Calculations on NdNiAl2 (Cmcm) with r²SCAN yield a magnetization M of 0.9 μB per atom.